Sn$_2$SrTe$_3$ [#164] by DFT (r2SCAN) -> enthalpy of formation -0.8 eV atom⁻¹
AgCuTi$_4$ [#65] by hybrid DFT (HSE06) -> enthalpy of formation -0.1 eV atom⁻¹
Cu$_3$Ir [#194] by DFT (LDA) -> enthalpy of formation 0.2 eV atom⁻¹
Fr$_6$Te$_2$SeS [#143] by r2SCAN+SOC -> enthalpy of formation -1.1 eV atom⁻¹
AuBaP [#194] by DFT (PBEsol) -> enthalpy of formation -0.9 eV atom⁻¹
Sn2As2Te5 [P-3m1] by rVV10 -> enthalpy of formation -0.1 eV atom⁻¹
Zn$_4$S$_3$Se [#25] by PET-MAD-S 1.6 (machine-learned potential) -> enthalpy of formation -1.0 eV atom⁻¹
ZnCuAu$_2$ [#123] by DFT (LDA) -> enthalpy of formation -0.2 eV atom⁻¹
AlB$_2$PAs$_2$ [#44] by DFT (r2SCAN) -> enthalpy of formation -0.2 eV atom⁻¹
GaIn4BAs6 [Cm] by DFT (r2SCAN) -> enthalpy of formation -0.2 eV atom⁻¹
Sn$_4$CuAg [#123] by hybrid DFT (HSE06) -> enthalpy of formation 0.1 eV atom⁻¹
SnMg$_4$S$_3$Se$_2$ [#44] by DFT (r2SCAN) -> enthalpy of formation -1.3 eV atom⁻¹
CdCu$_2$GeS$_3$Se [#8] by PET-OMat-S (machine-learned potential) -> enthalpy of formation -0.4 eV atom⁻¹
Ga$_5$N$_4$Sb [#44] by DFT (LDA) (remark: doubtful: it includes the strain energy of another functional's geometry) -> enthalpy of formation -0.4 eV atom⁻¹
Zn$_4$CdS$_2$Se$_3$ [#160] by r2SCAN+D3(BJ)-ATM (remark: doubtful: it includes the strain energy of another functional's geometry) -> enthalpy of formation -0.9 eV atom⁻¹
PbZr$_2$Ba$_3$O$_9$ [#164] by DFT (r2SCAN) -> enthalpy of formation -3.0 eV atom⁻¹
Ba2Ca2O2SeTe [P3m1] by r2SCAN+D3(BJ) -> enthalpy of formation -2.5 eV atom⁻¹
BaB$_2$HfO$_6$ [#148] by hybrid DFT (HSE06) -> enthalpy of formation -3.1 eV atom⁻¹
Zn$_2$SnMgO$_4$ [#25] by r2SCAN-L (remark: doubtful: it includes the strain energy of another functional's geometry) -> enthalpy of formation -1.7 eV atom⁻¹
Zn$_2$SrCs$_2$Se$_2$S$_2$ [#12] by optB86b-vdW (remark: doubtful: it includes the strain energy of another functional's geometry) -> enthalpy of formation -1.3 eV atom⁻¹
AlGaAs$_2$ [#25] by r2SCAN+D4 -> enthalpy of formation -0.5 eV atom⁻¹
Ag$_5$CuHf$_6$ [#35] by r2SCAN+rVV10+SOC (remark: doubtful: it includes the strain energy of another functional's geometry) -> enthalpy of formation -0.1 eV atom⁻¹
Ag$_2$AsPN$_4$ [#82] by PET-OMAD-S (machine-learned potential) -> enthalpy of formation 0.2 eV atom⁻¹
Cd3HgSe3Te [P3m1] by DFT (PBEsol) -> enthalpy of formation -0.4 eV atom⁻¹
ScAl4N5 [I-4m2] by PET-MAD-S 1.6+D3(BJ) (machine-learned potential) -> enthalpy of formation -1.7 eV atom⁻¹
PtMo$_3$Ta$_4$ [#47] by DFT (LDA) (remark: doubtful: it includes the strain energy of another functional's geometry) -> enthalpy of formation -0.3 eV atom⁻¹
AlCuNiZr [#216] by DFT (r2SCAN) -> enthalpy of formation -0.5 eV atom⁻¹
Sb$_4$Se$_3$Te$_3$ [#8] by r2SCAN+D3(BJ) -> enthalpy of formation -0.2 eV atom⁻¹
VW$_3$Si$_4$ [#47] by DFT (PBEsol) -> enthalpy of formation 0.0 eV atom⁻¹
Y4HfZrP6 [Cmmm] by DFT (r2SCAN) -> enthalpy of formation -1.7 eV atom⁻¹
Cu$_2$CaO$_4$ [#53] by DFT (r2SCAN) -> enthalpy of formation -1.5 eV atom⁻¹
Bi$_2$CaO$_6$ [#162] by rVV10 (remark: doubtful: it includes the strain energy of another functional's geometry) -> enthalpy of formation -1.5 eV atom⁻¹